pristine Cu(111) against a methylated amorphous SiO<sub>2</sub> model of SiOCH bearing 2.8 Si-CH<sub>3</sub> and 1.4 OH groups per nm², initial uptake of bis(ethylcyclopentadienyl)ruthenium after the inhibitor (diethylamino)trimethylsilane (100 Pa; a layer with a one-molecule gap in each cell wherever it stays, which leaves SiOCH with none), precursor pressure of 10 Pa | transition-state theory on r2SCAN+rVV10 (no better than guessing on published processes) (remark: this method missed its lab check on sticking probabilities; first steps on ideal surfaces, not a film's selectivity; one patch of a glass that a learned potential made; the slab may have a lower form; this approach missed its lab check on selectivity; uptake on Cu(111) may be too high; uptake on SiOCH may be too high) | log10 of the uptake rate ratio of Cu(111) to SiOCH at 250 °C: 15.8 | log10 of the uptake rate ratio of Cu(111) to SiOCH at 350 °C: 12.6